Calculated properties

Task: estimate the DFT (PBE) result for KTaB2O6 (Pmn2_1).
Answer: enthalpy of formation -2.58 eV per atom

Task: estimate the DFT (r2SCAN) result for HfRuGe (Pnma) (nonmagnetic calculation).
Answer: enthalpy of formation -0.76 eV per atom

Task: estimate the PBE0 result for Cs2AgScF6 (Fm-3m).
Answer: enthalpy of formation -3.11 eV per atom

Q: What does r²SCAN+rVV10 give for tetragonal CsAuBr3 perovskite (I4/mmm)?
A: The enthalpy of formation is -1.03 eV per atom.

Task: estimate the HSEsol result for Zn4TeS3 (I-42m).
Answer: enthalpy of formation -0.84 eV per atom

Task: estimate the DFT (r2SCAN) result for BiScO3 (R-3).
Answer: enthalpy of formation -2.48 eV per atom

Task: estimate the DFT (r2SCAN) result for zircon-type LaPO4.
Answer: enthalpy of formation -3.26 eV per atom
Experimentally, LaPO4 (monoclinic, P21/c) has a formation enthalpy of -1912.5 kJ/mol, or -3.3036 eV/atom (298 K).

Q: What does DFT (r2SCAN) give for Rb2MoO4 (Fd-3m)?
A: The enthalpy of formation is -2.21 eV per atom.
Experimentally, Rb2MoO4 (C2/m) has a formation enthalpy of -1493.7 kJ/mol, or -2.2116 eV/atom.

Task: estimate the DFT (r2SCAN) result for La4Y2OsCd2 (Immm).
Answer: enthalpy of formation -0.22 eV per atom

Task: estimate the DFT (r2SCAN) result for HfC (P63/mmc).
Answer: enthalpy of formation -0.54 eV per atom
Experiment gives HfC (Fm-3m) a formation enthalpy of -209.6 kJ/mol.

Task: estimate the r²SCAN+rVV10 result for Ag5SbSe4 (Cmc21).
Answer: enthalpy of formation -0.16 eV per atom

Task: estimate the hybrid DFT (HSE06) result for Ni4Mn5F18 (P321).
Answer: enthalpy of formation -2.70 eV per atom

Task: estimate the DFT (r2SCAN) result for Ti2O3 (Fddd).
Answer: enthalpy of formation -3.12 eV per atom
Measurements on Ti2O3 (β, R-3c) find a formation enthalpy of -1520.9 kJ/mol (298 K).

Task: estimate the DFT (r2SCAN) result for δ-NbN.
Answer: enthalpy of formation -1.11 eV per atom
Experimentally, NbN (phase not stated) has a formation enthalpy of -59 kcal/mol (298 K).

Task: estimate the r²SCAN+rVV10 result for KBaAu3Sb2 (R-3m) (nonmagnetic calculation).
Answer: enthalpy of formation -0.60 eV per atom

Q: What does DFT (PBE) give for BeSnO3 (R-3c)?
A: The enthalpy of formation is -1.97 eV per atom.